DFT results

At the r²SCAN+rVV10 level, a surface Cu atom (bonded to 9 Cu, and to C of the adsorbate; 0.1 Å above the adsorbate-free surface's top heavy atom) beside intact adsorbed hexafluoroacetylacetone (enol) on bare Cu(111) (coverage 1.14 per nm²) shows a Cu-Cu bond length (min) of 2.50 angstrom, a longest Cu-Cu bond distance of 2.58 angstrom and a r(Cu_surf–C_ads) of 2.05 angstrom. According to r²SCAN on HSE06 geometries, the $\mathrm{V_{In}}$-$\mathrm{Ga_{Zn}}$ associate in monoclinic indium gallium zinc oxide (P2/m) (Ga and Zn ordered in rows, charge -1, spin 1/2, on the In site with 6 O at a mean 2.19 Å, about Cs symmetry, nucleus: Ga with 5 O at 1.87 to 2.17 Å, 3.7 Å from the atom with the most spin, mean of 2 alike) (remark: the isotropic part lacks core polarization; in a test radical the isotropic part was over 25% off the all-electron value) has a ⁶⁹Ga isotropic hyperfine coupling of -6.38 MHz and a ⁶⁹Ga anisotropic hyperfine parameter b (A∥ = a + 2b) of 0.33 MHz. At the PBEsol on HSE06 geometries level, the $\mathrm{V_{P}}$ defect in zinc-blende indium(III) phosphide (charge 0, spin 1/2, about D2d symmetry, nucleus: In with 3 P at 2.57 to 2.65 Å, with the most spin, mean of 4 alike) (remark: this charge is never the stable one; a mean over unlike nuclei or directions) shows a net unpaired spin inside the atomic Voronoi polyhedron of 0.109 electrons. At the r²SCAN on HSE06 geometries level, the $\mathrm{Ni_{i}}$ defect in m-hafnium dioxide (charge +3, spin 1/2, about C1 symmetry, nucleus: O with 4 Hf at 2.15 to 2.27 Å, 2.62 Å from the atom with the most spin) (remark: in a test radical the isotropic part was over 25% off the all-electron value) shows an isotropic part of the ¹⁷O hyperfine tensor of -20.5 MHz and an anisotropic part b of the ¹⁷O hyperfine interaction (A∥ = a$_{iso}$ + 2b) of -11.8 MHz. According to ωB97M-V/SMD//B3LYP-D4, the splitting of the Si–O linkage of SiF$_3$-OSi(NH$_2$)$_3$ (a molecular model of silicon oxynitride) by the HF$_2$⁻ anion in aqueous media (extra explicit waters: 3, etchant: 1 M, mechanism: associative) (remark: this method missed its lab check; no saddle was found, so a constrained structure stands in for it) has a G$_{rel}$ of the Si–O bond-forming, H-transfer transition state TS1 (25 °C, zero at separated reactants) of 30.0 kJ/mol. At the transition-state theory on rev-vdW-DF2//r²SCAN+rVV10 level, RuO4 adsorbed on a full inhibitor layer of acetylacetone (enol) (bound by Hacac → C5H7O2* + ½ H2; 2.5 per nm²) on bare Ru(0001) (1.57 nm² cell, gas at 10 Pa) (remark: not checked against measurements; its electronic state is in doubt; with estimated vibrations) shows a lg θ$_{eq}$ for molecular adsorption at 250 °C, with no reactions considered of -0.3. At the ωB97M-V/SMD//B3LYP-D4 level, the aqueous cleavage of the Si-N bond of Si(NH2)3-NHSiH3 (a cluster model of silicon nitride) by HO2⁻ (keeping its O-O bond) (extra explicit waters: 3, etchant: 1 M, mechanism: associative) (remark: this method missed its lab check) shows a G(reactant complex) − G(separated reactants) at 25 °C of 11.8 kJ/mol, a Gibbs free energy of the first transition state (Si-O bond formation) relative to the separated reactants at 25 °C of 40.4 kJ/mol, a Gibbs free energy of the first intermediate (adduct) relative to the separated reactants at 25 °C of 27.8 kJ/mol, a G$_{rel}$ of the 2nd TS (H transfer, 25 °C, reference: reactants at infinite separation) of 62.7 kJ/mol, a free energy of intermediate 2 (an adduct) with respect to the isolated reactants at 25 °C of 59.0 kJ/mol and a G(product complex) − G(separated reactants) at 25 °C of -5.7 kJ/mol. At the PBEsol level, perovskite SrTiO3 ((001) film at -3% biaxial strain, space group I4cm, pseudocubic axes a ≤ b) (remark: the same calculation in PBEsol on the r2SCAN+rVV10 structure missed its lab check) shows an optical relative permittivity parallel to a of 6.17, an optical dielectric constant along the b axis of 6.17 and a high-frequency dielectric constant along c of 5.51. According to r2SCAN, an extra Sr atom in amorphous Al2O3 (charge 0, mean over cells' lowest sites) (remark: a learned potential made the glass; charge or spin leaves the guest in some cells) has a Bader partial charge of strontium of 1.60 e and a total spin magnetic moment of 0 μB. At the r²SCAN on rescaled PBEsol geometries level, a free-standing (0001) slab, 2.97 nm thick, of hexagonal cobalt metal (P6$_3$/mmc) (d = 15 ML, current parallel to [1$\bar{1}$00], T = 300 K) (remark: not checked against measurements) shows a ballistic conductance per unit width at E − E$_F$ = -0.2 eV of 36.9 G₀/nm, a ballistic conductance per unit width at E − E$_F$ = -0.1 eV of 37.9 G₀/nm, a ballistic conductance per unit width at E − E$_F$ = +0.1 eV of 39.9 G₀/nm and a ballistic conductance per unit width at E − E$_F$ = +0.2 eV of 41.8 G₀/nm. At the HSE06 + Boltzmann transport with a constant mean free path level, C54 titanium disilicide (crystal structure from r²SCAN, cell edges a, b, c in order of increasing length) (remark: not checked against measurements) shows a transverse ordinary magnetoresistance Δρ/ρ$_0$ (three-axis mean, B × mean free path = 100 T·nm) of 0.57 %, a transverse ordinary magnetoresistance Δρ/ρ$_0$ (three-axis mean, B × mean free path = 1000 T·nm) of 24 %, a longitudinal orbital magnetoresistance Δρ/ρ at Bℓ = 100 T nm, averaged over three axes of 0.24 % and a longitudinal orbital magnetoresistance Δρ/ρ at Bℓ = 1000 T nm, averaged over three axes of 9.5 %. According to harmonic transition-state theory on optB88-vdW//rev-vdW-DF2, the reaction SiI4* → SiI3* + I* on Si-terminated ZrSi2(021) (axes c < a < b) (remark: the same calculation in rev-vdW-DF2 missed its lab check on barriers; the barrier may be far too high, as the path may not begin at the reactant's lowest pose; it probably has a faster way to split; no saddle, as the path falls straight to the products) has a log10 of the forward rate constant in s⁻¹ at 200 °C of 7.1, a log10 of the forward rate constant in s⁻¹ at 300 °C of 8.1, a log10 of the forward rate constant in s⁻¹ at 400 °C of 8.8, a log10 k$_b$ (s⁻¹ per site, unit coverages) at 300 °C of -2.1 and a log10 γ at 300 °C, γ = reaction probability per gas-surface collision of 0.0. According to optB88-vdW//rev-vdW-DF2, the transfer of one hydrogen atom from adsorbed Mo(OH)N to the Mo/N-terminated β-Mo$_2$N(001) surface to leave adsorbed MoON (remark: the same calculation in rev-vdW-DF2 missed its lab check) has a forward barrier E$_a$,fwd, referenced to the adsorbed reactant of 1.23 eV. According to r²SCAN-D4//ωB97X-D3(BJ), the reactant complex of the gas-phase ligand exchange Si(OCH3)4 + Al(CH3)3 → Si(CH3)(OCH3)3 + Al(CH3O)(CH3)2 (singlet) (remark: not checked against measurements) has a relative enthalpy at 298 K (vs. separated reactants) of -76.8 kJ/mol. At the r²SCAN with a full core hole level, an O atom (of a hydroxyl; neighbours Ga at 2.02 Å (which has 5 O), Zn at 2.07 Å (4 O), In at 2.48 Å (6 O); H at 0.979 Å; 0.98 Å from the defect) at interstitial H (charge +1; as a hydroxyl; nearest metals Ga at 2.5 Å, Zn at 2.6 Å, In at 2.8 Å, In at 2.8 Å and In at 3.0 Å) in a-InGaZnO (In:Ga:Zn = 2:2:1) (broadened by 1 eV, energy scale aligned to the experimental peak of ZnO) (remark: such values missed their lab check; a learned potential made the glass) shows an O K-edge onset energy (σ = 0.25 Mb) of 533.61 eV, a centroid energy of the O K-edge absorption spectrum between 528 and 548 eV of 539.03 eV and a photon energy hν of the single maximum in the O K-edge photoabsorption cross-section of 537.2 eV. According to HSE06 ΔSCF, an Al atom (bonded to 5 O at 1.77 to 1.99 Å; 2.1 Å from the defect's centre; 1.9 Å into the amorphous Al2O3 from the interface at the Ga face (0001) of Al0.25Ga0.75N) at an O vacancy (charge +2; 0.8 Å into the amorphous Al2O3 from the interface at the Ga face (0001) of Al0.25Ga0.75N) in a stack of Al$_{0.25}$Ga$_{0.75}$N(0001) with an overlayer of Al$_2$O$_3$ (remark: atoms' shifts narrowly missed their lab check; one small model of the interface; the glass has partly ordered; the frozen core made Al's shifts 12% off in test molecules) has a defect-induced shift in the Al 2p binding energy of the same atom of 1.22 eV. According to r2SCAN, wurtzite AlN with B on 4.17% of the cation sites and La on 4.17% of the cation sites (stress-free, one quasi-random Al44B2La2N48 cell, single domain) (remark: the same calculation in r2SCAN+rVV10 missed its lab check) has a d33 of 5.5 pm/V, a d31 of -2.2 pm/V, a d15 of -3.3 pm/V and a piezoelectric strain coefficient d33,f of a laterally clamped film, along c of 4.17 pm/V. At the ωB97M-V/C-PCM//B3LYP-D4 level, the aqueous cleavage of the Si-O bond of Si(CH3)2-O in the ring Si(CH3)2O(SiH2O)2 (a cluster model of a low-k organosilicate) by OH⁻ (extra explicit waters: 3, etchant: 1 M, mechanism: associative) (remark: this method missed its lab check) shows an activation free energy at 25 °C (largest rise from the reactants or any earlier minimum) of 59.2 kJ/mol and a log10 of the Eyring rate constant per bond (s⁻¹) at 25 °C and 1 M etchant of 2.4. At the DLPNO-CCSD(T)/CBS//B3LYP-D4 plus ωB97M-V/SMD solvation level, the solution-phase reaction H$_2$O$_2$ + Ge(OH)(GeH$_3$)$_2$(SiH$_3$) → H$_2$O + Ge(OH)(GeH$_3$)(SiH$_3$)(OGeH$_3$) (solvent: water) (undissociated solutes at 1 mol L⁻¹ in pure water, no explicit solvent molecules) (remark: checked against only a few measurements) shows a ΔG at 25 °C of -367.6 kJ/mol. At the r2SCAN level, the Si vacancy on Ni-terminated δ-Ni2Si(100) (most stable termination, unreconstructed) (remark: this method missed its lab check on pure metals' adatoms; its lowest form is Ni vacancy plus Ni on Si's site; a lower path may exist; uses lower magnetic states in which it wasn't relaxed) shows a hopping barrier along [010] of 1.50 eV, a diffusion activation energy Q = E$_f$ + E$_m$ along [010], stoichiometric crystal at 300 °C of 2.95 eV, a migration energy in the [010] direction referenced to the lowest metastable state on the path of 1.35 eV, a saddle-point energy E$_{sp}$ for jumps parallel to [010], measured from the unreconstructed defect of 1.23 eV, a hopping barrier across [010] of 2.64 eV and an E$_a$ of diffusion ⊥ [010], formation energy included, stoichiometric crystal at 300 °C of 4.08 eV. According to ωB97M-V//ωB97X-D3(BJ), gaseous Ta(OH) (name: hydroxotantalum) (remark: the singlet is spin-contaminated, so the true gap is probably about twice this) has a singlet energy relative to the triplet (without ZPE) of 0.36 eV. According to r2SCAN, a Zn atom (bonded to 4 O at 1.88 to 2.27 Å) in amorphous In-Ga-Zn oxide (In:Ga:Zn = 1:3:2) (defect-free, quenched sample 2) (remark: such values missed their lab check; a learned potential made the glass) has a C_Q(⁶⁷Zn) of 49.6 MHz and an EFG asymmetry parameter η of 0.38. At the PBEsol + Boltzmann transport with a constant mean free path level, tetragonal lanthanum nickel borocarbide (I4/mmm) (at the r2SCAN equilibrium geometry) (remark: not checked against measurements) shows a transverse ordinary magnetoresistance Δρ/ρ$_0$ (three-axis mean, B × mean free path = 100 T·nm) of 0.62 %, a transverse ordinary magnetoresistance Δρ/ρ$_0$ (three-axis mean, B × mean free path = 1000 T·nm) of 21 %, a longitudinal orbital magnetoresistance Δρ/ρ at Bℓ = 100 T nm, averaged over three axes of 0.38 % and a longitudinal orbital magnetoresistance Δρ/ρ at Bℓ = 1000 T nm, averaged over three axes of 13 %. At the transition-state theory on rev-vdW-DF2//r²SCAN+rVV10 level, tricarbonyl(cycloheptatriene)molybdenum adsorbed on bare Pt(111) (1.07 nm² cell, gas at 10 Pa) (remark: this method missed its lab check on desorption; a lower, reacted state exists; crowded by its periodic images; its electronic state is in doubt; the adsorbed molecule has a nearly broken bond) shows a lg θ$_{eq}$ for molecular adsorption at 250 °C, with no reactions considered of 0.0. At the transition-state theory on r²SCAN+rVV10 level, the reaction [C5HF6O2]* + HfCl4 → Cl* + [C5HF6O2]HfCl3 at a full inhibitor layer of hexafluoroacetylacetone (enol) (bound by Hhfac + NH2* → C5HO2F6* + NH3; 1.7 per nm²) on amorphous Si3N4 with 4.3 NH2 and 4.3 NH per nm² (1.16 nm² cell, gas at 10 Pa) (remark: not checked against measurements; its edge-sharing tetrahedra may be unusually reactive; one patch of a glass that a learned potential made; the slab has a lower form; with estimated vibrations) shows a log10 of the attempt frequency for reaction from the adsorbed state in s⁻¹ at 250 °C of 14.1 and a common logarithm of the forward reaction rate coefficient (per second, from the adsorbed state) at 250 °C of -4.0. At the LAK on r²SCAN geometries level, an In atom (bonded to 5 O; 3.34 Å from the defect) at an O vacancy (charge 0; the missing O was bonded to 2 In and 2 Zn; nearest metals In at 1.4 Å, Zn at 1.8 Å, Zn at 2.6 Å, In at 2.6 Å and Zn at 3.1 Å) in amorphous In-Ga-Zn oxide (In:Ga:Zn = 5:1:3) (remark: such values missed their lab check, which had only other elements; a learned potential made the glass) shows a nuclear quadrupole interaction constant C_Q(¹¹⁵In) of 215 MHz. According to r²SCAN+rVV10//rev-vdW-DF2, the formation of Rh(CO)$_2$* and CH$_3$CH(CH$_2$)CH$_3$* from Rh(CH$_3$CH(CH$_2$)CH$_3$)(CO)$_2$* on RhAl(110) terminated by both Al and Rh atoms (remark: the same calculation in rev-vdW-DF2 missed its lab check) has a forward barrier E$_a$,fwd, referenced to the adsorbed reactant of 0.49 eV. According to ωB97M-V//r²SCAN+rVV10, the reaction O-H* + Ru(cymene)(chd) → O-Ru(chd)(cymene·H)* (Ru(cymene)(chd) = (1,3-cyclohexadiene)(p-cymene)ruthenium) at a full inhibitor layer of bis(dimethylamino)dimethylsilane (bound by SiMe2(NMe2)2 + H* → SiC4H12N* + C2H7N; 2.1 per nm²) on amorphous SiO$_2$ surface with an OH density of 4.1 nm⁻² (1.45 nm² supercell) (remark: not checked against measurements; from a constrained structure, not a true saddle; one patch of a glass that a learned potential made; the slab has a lower form) has an E$_{TS}$ relative to the separated reactants of 1.27 eV, a barrier height measured from the adsorbed state of 2.35 eV and an increase in TS energy caused by the inhibitor, relative to the uninhibited surface, each at its best site of 0.74 eV. According to scalar-relativistic CCSD(T), a pair of neutral Li and Zr atoms in vacuum (lowest potential curve found, separated-atom asymptote set to zero) (remark: not checked against measurements) has an interaction energy at a separation of 0.8 Å of 70.54 eV, an interaction energy at a separation of 0.9 Å of 46.28 eV, an interaction energy at a separation of 1 Å of 30.34 eV, an interaction energy at a separation of 1.1 Å of 19.84 eV, an interaction energy at a separation of 1.2 Å of 13.02 eV and an interaction energy at a separation of 1.3 Å of 8.640 eV. At the ωB97M-V/C-PCM//B3LYP-D4 level, the aqueous oxidation of the Si-Si bond of SiH3-SiH3 (a cluster model of silicon) by H2O2 with NH3 (microsolvated by 3 additional waters, 1 M etchant with its components preassociated, oxidation via a stepwise route) (remark: this method missed its lab check) shows a G(reactant complex) − G(separated reactants) at 25 °C of 37.2 kJ/mol, a Gibbs free energy of the first transition state (Si-O bond formation) relative to the separated reactants at 25 °C of 61.9 kJ/mol, a G(adduct intermediate) − G(separated reactants) at 25 °C of 58.5 kJ/mol, a G(TS2) − G(separated reactants) at 25 °C (TS2: Si–O formation, Si–Si and O–O cleavage) of 87.3 kJ/mol and a G(product complex) − G(separated reactants) at 25 °C of -473.5 kJ/mol. At the r²SCAN+rVV10 level, the reaction SiH3Cl(g) → SiH3* + Cl* (dissociative adsorption) at two neighbouring rebonded atoms at a step's foot (bare Si and bare Si) on otherwise H-terminated Si(001)-(2×1) with rebonded SB steps (4.73 nm² surface cell) (remark: this method missed its lab check on barriers) shows a ΔE‡ (from the adsorbed state) of 0.21 eV, an E$_{TS}$ relative to separated reactants of -0.10 eV, a reverse activation energy of 2.45 eV and a max(E$_j$ − E$_i$) over all states i and later states j of the reaction path of 0.21 eV. At the r²SCAN+rVV10 level, wurtzite Zn$_{0.67}$Mg$_{0.33}$O with 4.17% Ca on the cation sublattice (unstressed, disorder represented by a single Zn$_{30}$Mg$_{16}$Ca$_2$O$_{48}$ quasirandom cell) (remark: this method missed its lab check) shows an optical dielectric constant normal to the c-axis of 3.62 and a high-frequency dielectric constant parallel to the c axis of 3.68.